Relaxed structures from a DFT study of interstitial Al at the C core of the Lomer edge dislocation in SiC (F-43m)

They can include metastable forms and reference structures, such as a clean host or a free molecule. Learned potentials proposed many of the starting structures, and made any amorphous part.

The defect in the dipole's cell (AlC280Si280, net moment 1 μB), relaxed in r2SCAN:
561
Lattice="15.3561 -15.482 -1.5404 15.3562 15.482 1.5401 0 0 12.3218" pbc="T T T"
Si 15.376 -13.805 0.005
C 17.011 -12.712 0.003
C 13.979 -12.629 0.009
Si 15.762 -9.391 0.003
Si 18.84 -9.431 0.002
Si 12.747 -9.326 0.003
Si 9.73 -9.228 -0.002
C 14.281 -8.269 0.002
C 17.32 -8.299 0.002
C 20.436 -8.339 0.002
C 8.187 -8.216 -0.001
C 11.27 -8.225 0
Si 6.652 -5.176 0.001
Si 9.722 -5.176 0.001
Si 12.724 -5.085 0.001
Si 15.714 -4.996 0.001
Si 18.802 -4.949 0.001
Si 21.969 -4.867 0.011
Si 25.118 -4.867 0.011
C 8.187 -4.188 0.001
C 5.186 -4.071 0.001
C 11.188 -4.07 0.001
C 14.145 -3.914 0.001
C 17.186 -3.863 0.001
C 20.307 -3.788 0.002
C 26.779 -3.788 0.002
Si 7.044 -1.05 0.001
Si 9.33 -1.05 0.001
Si 4.217 -0.679 0.001
Si 12.157 -0.679 0.001
Si 1.215 -0.581 0.001
Si 15.16 -0.581 0.001
Si 18.154 -0.513 0.001
Si 28.934 -0.513 0.001
Si 21.042 -0.337 0.001
Si 26.045 -0.337 0.001
C 23.543 -3.741 0.059
C 15.102 -14.898 1.54
Si 14.106 -11.552 1.549
Si 17.148 -11.622 1.544
C 18.776 -10.551 1.543
C 15.687 -10.48 1.546
C 12.694 -10.377 1.545
Si 8.187 -7.202 1.54
Si 11.269 -7.203 1.541
Si 14.285 -7.203 1.543
Si 17.323 -7.19 1.543
Si 20.433 -7.194 1.545
Si 23.543 -7.191 1.545
C 6.643 -6.192 1.541
C 9.731 -6.192 1.541
C 12.77 -6.131 1.542
C 15.779 -6.086 1.543
C 18.857 -6.071 1.544
C 21.977 -6.029 1.548
Si 8.187 -3.186 1.542
Si 5.26 -3.028 1.542
Si 11.114 -3.028 1.542
Si 14.013 -2.83 1.543
Si 17.048 -2.767 1.544
Si 20.184 -2.678 1.543
Si 26.904 -2.678 1.543
Si 23.542 -2.53 1.486
C 6.776 -2.057 1.542
C 9.598 -2.057 1.542
C 3.951 -1.762 1.541
C 12.423 -1.762 1.541
C 15.422 -1.67 1.541
C 18.483 -1.605 1.539
C 28.604 -1.605 1.539
C 21.607 -1.428 1.526
C 25.481 -1.428 1.526
Si 6.256 1.44 1.542
Si 10.118 1.44 1.542
Si 3.087 1.606 1.543
Si 13.288 1.605 1.543
Si 16.355 1.677 1.545
Si 22.195 2.07 1.549
Si 24.892 2.07 1.549
C 8.187 2.415 1.543
C 4.804 2.663 1.542
C 11.57 2.663 1.542
C 14.72 2.769 1.543
C 17.751 2.852 1.549
C 20.653 3.046 1.549
C 26.434 3.046 1.549
C 23.544 3.251 1.506
Si 6.627 5.962 1.543
Si 9.748 5.962 1.543
Si 12.891 6.05 1.542
Si 15.969 6.09 1.543
Si 18.984 6.156 1.543
Si 22.001 6.254 1.538
C 8.187 7.128 1.543
C 11.295 7.143 1.543
C 14.41 7.183 1.543
C 17.449 7.213 1.542
C 20.461 7.257 1.54
Si 19.007 10.397 1.541
Si 12.928 10.533 1.542
Si 16.016 10.486 1.542
C 14.544 11.619 1.542
C 17.585 11.568 1.541
Si 19.343 1.789 1.556
Si 27.744 1.789 1.556
Si 15.337 -13.815 3.083
C 16.989 -12.719 3.082
C 13.937 -12.647 3.083
Si 15.759 -9.392 3.084
Si 18.837 -9.434 3.084
Si 12.744 -9.326 3.084
Si 9.726 -9.233 3.076
C 14.279 -8.269 3.084
C 17.319 -8.299 3.084
C 20.433 -8.343 3.085
C 8.187 -8.218 3.078
C 11.266 -8.227 3.079
Si 6.652 -5.177 3.082
Si 9.722 -5.177 3.082
Si 12.725 -5.085 3.083
Si 15.718 -4.994 3.084
Si 18.805 -4.948 3.084
Si 21.958 -4.859 3.075
Si 25.129 -4.859 3.075
C 8.187 -4.189 3.082
C 5.185 -4.071 3.083
C 11.189 -4.071 3.083
C 14.148 -3.914 3.083
C 17.193 -3.863 3.085
C 20.313 -3.787 3.084
C 26.773 -3.787 3.084
C 23.543 -3.646 3.076
Si 7.04 -1.047 3.082
Si 9.334 -1.047 3.082
Si 4.195 -0.679 3.082
Si 12.18 -0.679 3.082
Si 1.155 -0.581 3.082
Si 15.22 -0.582 3.082
Si 18.313 -0.51 3.081
Si 28.774 -0.51 3.081
Si 21.493 -0.356 3.083
Si 25.595 -0.356 3.083
C 5.912 0.378 3.082
C 10.463 0.378 3.082
C 2.823 0.519 3.081
C 13.551 0.519 3.081
C 16.629 0.584 3.08
C 19.715 0.687 3.08
C 27.373 0.687 3.08
C 22.717 1.048 3.067
C 24.37 1.048 3.067
Si 8.187 3.589 3.083
Si 4.923 3.771 3.083
Si 11.452 3.77 3.083
Si 14.583 3.86 3.085
Si 17.625 3.93 3.089
Si 20.586 4.093 3.084
Si 26.5 4.093 3.085
Si 23.543 4.246 3.062
C 6.602 4.796 3.083
C 9.772 4.796 3.083
C 12.954 4.931 3.083
C 16.044 5.001 3.086
C 19.037 5.105 3.085
C 22.015 5.238 3.071
C 25.072 5.238 3.071
Si 11.297 8.288 3.086
Si 14.407 8.292 3.084
Si 17.446 8.279 3.083
Si 20.462 8.279 3.081
C 12.873 9.411 3.084
C 15.951 9.395 3.083
C 18.96 9.351 3.082
C 9.753 9.453 3.088
Si 14.683 12.715 3.085
Si 17.718 12.652 3.083
C 16.309 13.812 3.081
C 15.088 -14.902 4.622
Si 14.091 -11.56 4.621
Si 17.139 -11.626 4.622
C 18.771 -10.554 4.622
C 15.678 -10.485 4.621
C 12.683 -10.383 4.621
Si 8.187 -7.205 4.622
Si 11.267 -7.205 4.622
Si 14.286 -7.201 4.623
Si 17.325 -7.188 4.623
Si 20.436 -7.189 4.621
Si 23.543 -7.187 4.621
C 6.644 -6.194 4.622
C 9.73 -6.194 4.622
C 12.77 -6.132 4.622
C 15.782 -6.085 4.623
C 18.861 -6.069 4.624
C 21.988 -6.013 4.619
Si 8.187 -3.184 4.622
Si 5.256 -3.026 4.622
Si 11.119 -3.026 4.622
Si 14.027 -2.826 4.622
Si 17.078 -2.758 4.622
Si 20.238 -2.66 4.623
Si 26.849 -2.66 4.623
Si 23.543 -2.515 4.617
C 6.774 -2.056 4.622
C 9.601 -2.056 4.622
C 3.94 -1.762 4.622
C 12.434 -1.762 4.622
C 15.446 -1.67 4.622
C 18.537 -1.606 4.621
C 28.55 -1.606 4.621
C 21.749 -1.47 4.619
C 25.338 -1.47 4.619
Si 6.246 1.438 4.622
Si 10.128 1.438 4.622
Si 3.067 1.602 4.623
Si 13.308 1.602 4.622
Si 16.393 1.667 4.623
Si 19.414 1.762 4.625
Si 27.674 1.762 4.625
Si 22.25 2.07 4.618
Si 24.837 2.07 4.618
C 8.187 2.415 4.623
C 4.794 2.661 4.622
C 11.581 2.661 4.622
C 14.742 2.763 4.622
C 17.793 2.834 4.623
C 20.693 3.036 4.62
C 26.394 3.036 4.62
C 23.544 3.301 4.614
Si 6.625 5.959 4.624
Si 9.749 5.96 4.624
Si 12.894 6.048 4.624
Si 15.972 6.09 4.625
Si 18.987 6.156 4.624
Si 22.005 6.249 4.616
C 8.187 7.126 4.624
C 11.297 7.139 4.625
C 14.412 7.183 4.624
C 17.451 7.213 4.624
C 20.465 7.255 4.619
Si 19.005 10.397 4.623
Si 12.926 10.534 4.625
Si 16.013 10.487 4.624
C 14.537 11.619 4.625
C 17.582 11.568 4.623
Si 15.34 -13.813 6.161
C 16.99 -12.719 6.162
C 13.941 -12.644 6.159
Si 15.759 -9.392 6.16
Si 18.838 -9.432 6.161
Si 12.745 -9.326 6.159
Si 9.726 -9.233 6.166
C 14.28 -8.269 6.16
C 17.319 -8.299 6.161
C 20.436 -8.34 6.16
C 8.187 -8.218 6.164
C 11.266 -8.228 6.164
Si 6.652 -5.176 6.162
Si 9.723 -5.176 6.162
Si 12.728 -5.083 6.162
Si 15.724 -4.991 6.162
Si 18.814 -4.941 6.163
Si 21.965 -4.86 6.163
Si 25.122 -4.86 6.163
C 8.187 -4.188 6.162
C 5.183 -4.07 6.162
C 11.191 -4.07 6.162
C 14.153 -3.912 6.162
C 17.202 -3.858 6.163
C 20.327 -3.78 6.164
C 26.76 -3.78 6.164
C 23.543 -3.666 6.15
Si 7.039 -1.046 6.162
Si 9.335 -1.045 6.162
Si 4.189 -0.679 6.162
Si 12.185 -0.679 6.162
Si 1.143 -0.582 6.162
Si 15.231 -0.582 6.162
Si 18.334 -0.512 6.163
Si 28.753 -0.512 6.163
Si 21.534 -0.367 6.167
Si 25.554 -0.367 6.167
C 5.907 0.377 6.162
C 10.467 0.377 6.162
C 2.815 0.517 6.162
C 13.559 0.517 6.162
C 16.643 0.58 6.162
C 19.739 0.677 6.162
C 27.348 0.677 6.162
C 22.723 1.058 6.161
C 24.364 1.058 6.161
Si 8.187 3.588 6.162
Si 4.918 3.769 6.162
Si 11.456 3.768 6.162
Si 14.591 3.856 6.162
Si 17.639 3.921 6.161
Si 20.602 4.087 6.16
Si 26.485 4.087 6.161
Si 23.543 4.266 6.16
C 6.601 4.795 6.163
C 9.774 4.795 6.163
C 12.96 4.928 6.163
C 16.053 4.996 6.162
C 19.047 5.099 6.161
C 22.013 5.248 6.161
C 25.073 5.249 6.161
Si 11.294 8.293 6.162
Si 14.405 8.293 6.164
Si 17.444 8.281 6.163
Si 20.464 8.276 6.162
C 18.96 9.349 6.163
C 12.87 9.413 6.165
C 15.949 9.397 6.164
C 9.743 9.469 6.16
Si 14.652 12.724 6.163
Si 17.703 12.656 6.162
C 16.285 13.812 6.162
C 15.108 -14.896 7.704
Si 14.107 -11.552 7.695
Si 17.149 -11.621 7.7
C 15.688 -10.481 7.699
C 18.777 -10.55 7.701
C 12.696 -10.376 7.697
Si 8.187 -7.202 7.703
Si 11.269 -7.203 7.702
Si 14.286 -7.202 7.7
Si 17.326 -7.188 7.701
Si 20.438 -7.189 7.701
Si 23.543 -7.186 7.702
C 6.643 -6.193 7.702
C 9.732 -6.193 7.702
C 12.772 -6.131 7.701
C 15.782 -6.086 7.7
C 18.861 -6.069 7.701
C 21.983 -6.021 7.7
Si 8.187 -3.184 7.702
Si 5.256 -3.026 7.702
Si 11.118 -3.026 7.702
Si 14.027 -2.826 7.702
Si 17.077 -2.757 7.703
Si 20.237 -2.659 7.708
Si 26.85 -2.659 7.708
Si 23.543 -2.537 7.714
C 6.774 -2.056 7.702
C 9.601 -2.056 7.702
C 3.941 -1.762 7.702
C 12.433 -1.762 7.702
C 15.445 -1.669 7.703
C 18.534 -1.605 7.705
C 28.554 -1.605 7.705
C 21.742 -1.468 7.713
C 25.345 -1.468 7.713
Si 6.247 1.438 7.702
Si 10.127 1.438 7.702
Si 3.068 1.602 7.702
Si 13.306 1.602 7.702
Si 16.391 1.669 7.701
Si 19.406 1.768 7.697
Si 27.681 1.768 7.697
Si 22.249 2.072 7.703
Si 24.837 2.072 7.703
C 8.187 2.415 7.702
C 4.795 2.661 7.702
C 11.579 2.661 7.702
C 14.74 2.763 7.702
C 17.789 2.838 7.699
C 20.692 3.037 7.701
C 26.395 3.037 7.701
C 23.543 3.303 7.707
Si 6.626 5.961 7.701
Si 9.748 5.961 7.701
Si 12.892 6.049 7.701
Si 15.971 6.089 7.7
Si 18.986 6.156 7.699
Si 22.004 6.249 7.706
C 8.187 7.129 7.701
C 11.295 7.142 7.701
C 14.411 7.182 7.702
C 17.451 7.213 7.7
C 20.464 7.254 7.704
Si 19.003 10.399 7.702
Si 12.917 10.541 7.704
Si 16.007 10.491 7.703
C 14.528 11.624 7.703
C 17.577 11.57 7.702
Si 15.378 -13.805 9.239
C 17.012 -12.712 9.241
C 13.981 -12.63 9.237
Si 15.762 -9.391 9.241
Si 18.841 -9.431 9.242
Si 12.747 -9.326 9.24
Si 9.73 -9.228 9.245
C 14.282 -8.269 9.241
C 17.321 -8.299 9.241
C 20.437 -8.339 9.242
C 8.187 -8.216 9.243
C 11.27 -8.225 9.242
Si 6.652 -5.176 9.241
Si 9.723 -5.176 9.241
Si 12.726 -5.084 9.241
Si 15.718 -4.995 9.24
Si 18.809 -4.945 9.242
Si 21.976 -4.854 9.241
Si 25.111 -4.854 9.241
C 8.187 -4.189 9.241
C 5.185 -4.071 9.241
C 11.19 -4.07 9.241
C 14.149 -3.914 9.241
C 17.192 -3.863 9.24
C 20.316 -3.784 9.244
C 26.771 -3.784 9.244
C 23.544 -3.701 9.201
Si 7.041 -1.047 9.242
Si 9.334 -1.047 9.242
Si 4.197 -0.679 9.242
Si 12.178 -0.679 9.242
Si 1.159 -0.58 9.243
Si 15.216 -0.581 9.243
Si 18.305 -0.507 9.243
Si 28.783 -0.507 9.243
Si 21.464 -0.34 9.242
Si 25.624 -0.34 9.242
C 5.913 0.378 9.243
C 10.462 0.378 9.243
C 2.826 0.52 9.243
C 13.549 0.519 9.243
C 16.623 0.586 9.244
C 19.699 0.7 9.237
C 27.388 0.7 9.237
Si 8.187 3.59 9.241
Si 4.923 3.771 9.242
Si 11.451 3.771 9.242
Si 14.581 3.861 9.24
Si 17.624 3.93 9.236
Si 20.584 4.095 9.236
Si 26.503 4.095 9.236
C 6.603 4.797 9.242
C 9.771 4.797 9.242
C 12.953 4.932 9.241
C 16.043 5.001 9.239
C 19.035 5.106 9.238
Si 11.293 8.293 9.241
Si 14.404 8.293 9.241
Si 17.444 8.28 9.24
Si 20.461 8.279 9.242
C 12.869 9.413 9.241
C 15.949 9.396 9.241
C 18.959 9.351 9.241
C 9.748 9.461 9.24
Si 14.654 12.725 9.243
Si 17.704 12.656 9.242
C 16.286 13.813 9.243
C 22.713 1.051 9.254
C 24.374 1.051 9.254
Si 23.543 4.247 9.26
C 22.014 5.238 9.251
C 25.073 5.238 9.251
C 15.193 -14.888 10.783
Si 14.112 -11.55 10.784
Si 17.154 -11.62 10.783
C 15.691 -10.48 10.783
C 18.78 -10.549 10.783
C 12.697 -10.378 10.783
Si 8.187 -7.201 10.782
Si 11.27 -7.202 10.782
Si 14.286 -7.203 10.782
Si 17.325 -7.189 10.782
Si 20.438 -7.187 10.783
Si 23.543 -7.185 10.784
C 6.643 -6.192 10.782
C 9.732 -6.192 10.782
C 12.772 -6.131 10.782
C 15.78 -6.086 10.782
C 18.859 -6.07 10.782
C 21.986 -6.018 10.784
Si 8.187 -3.186 10.782
Si 5.261 -3.028 10.782
Si 11.113 -3.028 10.782
Si 14.01 -2.83 10.781
Si 17.04 -2.766 10.779
Si 20.174 -2.667 10.782
Si 26.914 -2.667 10.782
Al 23.543 -2.474 10.831
C 6.776 -2.057 10.782
C 9.598 -2.057 10.782
C 3.953 -1.762 10.783
C 12.421 -1.762 10.783
C 15.416 -1.669 10.783
C 18.467 -1.602 10.785
C 28.62 -1.602 10.786
C 21.524 -1.368 10.804
C 25.564 -1.368 10.805
Si 6.257 1.44 10.782
Si 10.118 1.44 10.782
Si 3.088 1.606 10.782
Si 13.287 1.606 10.782
Si 16.353 1.677 10.78
Si 19.341 1.789 10.771
Si 27.746 1.789 10.771
Si 22.188 2.079 10.766
Si 24.899 2.078 10.766
C 8.187 2.415 10.782
C 4.805 2.663 10.782
C 11.569 2.663 10.782
C 14.718 2.77 10.781
C 17.75 2.852 10.777
C 20.648 3.051 10.772
C 26.439 3.051 10.772
C 23.543 3.253 10.816
Si 6.627 5.962 10.783
Si 9.747 5.962 10.783
Si 12.89 6.051 10.782
Si 15.968 6.09 10.781
Si 18.983 6.156 10.781
Si 22.001 6.254 10.785
C 8.187 7.129 10.783
C 11.294 7.143 10.783
C 14.409 7.183 10.782
C 17.448 7.213 10.781
C 20.46 7.257 10.782
Si 19.005 10.398 10.781
Si 12.922 10.537 10.782
Si 16.012 10.487 10.78
C 14.538 11.619 10.781
C 17.582 11.568 10.781
Si 23.543 -0.095 12.22
C 5.925 0.379 12.323
C 10.45 0.379 12.323
C 2.857 0.522 12.323
C 13.517 0.522 12.323
C 16.538 0.594 12.323
C 19.462 0.718 12.331
C 27.625 0.719 12.331
C 22.182 1.047 12.316
C 24.904 1.047 12.316
Si 8.187 3.59 12.323
Si 4.926 3.772 12.323
Si 11.448 3.771 12.323
Si 14.577 3.862 12.323
Si 17.619 3.932 12.324
Si 20.584 4.094 12.323
Si 26.503 4.094 12.323
Si 23.543 4.26 12.322
C 6.604 4.798 12.323
C 9.771 4.797 12.323
C 12.951 4.933 12.323
C 16.039 5.002 12.323
C 19.033 5.104 12.323
C 22.01 5.243 12.322
C 25.077 5.243 12.322
Si 11.292 8.295 12.323
Si 14.406 8.292 12.323
Si 17.445 8.279 12.322
Si 20.461 8.28 12.322
C 12.872 9.412 12.323
C 15.95 9.395 12.322
C 18.959 9.351 12.322
C 9.744 9.465 12.325
Si 14.691 12.716 12.32
Si 17.721 12.652 12.322
C 16.315 13.813 12.324
